| Crystal | Symmetry | System | Theory | Remark | Result |
|---|---|---|---|---|---|
| InGa4NAs4 | R3m | (11-20) surface, 7.8 Å film | HSE06 hybrid DFT | doubtful: it includes the strain energy of another functional's geometry | surface energy γ 0.58 J/m2 |
| Mg3Zr | P4/mmm, No. 123 | neutral interstitial magnesium (Mg_i), simulation box of 32 atoms | HISS | - | density of states N(E) averaged over approximately E_F ± 0.4 eV 0.430 states/eV per atom |
| Hf6NiSi2 | P-62m | Ge substituting for Si, 1 in 6 | PET-MAD-S 1.6 (machine-learned potential) | - | substitution energy E_sub 0.04 eV |
| stannite-type CuMn2InSe4 | - | neutral interstitial manganese (Mn_i), simulation box of 32 atoms | HSE06 hybrid DFT | - | calculated widest DOS gap near the Fermi level E_F 0.959 eV; calculated gap between the highest occupied and lowest unoccupied levels 0.959 eV; total magnetic moment per cell 5 μ_B; largest local magnetic moment (spin contribution) 4.479 μ_B |
| Na2SrO2 | P-3m1 | Ba substituting for Sr, 1 in 6 | DSH | - | calculated widest DOS gap near the Fermi level E_F 6.037 eV; calculated gap between the highest occupied and lowest unoccupied levels 6.037 eV |
| Sc3CoZn2 | P4/mmm, No. 123 | - | SevenNet-0 (machine-learned potential) | without LO-TO splitting | maximum zone-center phonon frequency (no LO-TO splitting) 207 cm^-1 |
| Rb3RhF6 | P-1, No. 2 | neutral rubidium vacancy (V_Rb) (6-fold site), 30-atom supercell, referenced to the pure elements | SevenNet-l3i5 (machine-learned potential) | - | formation energy 3.11 eV |
| Zr5RhZn4 | P4/mmm | (110) surface, 7.0 Å film | DFT (PBEsol) | - | calculated VBM–CBM gap 0.00 eV |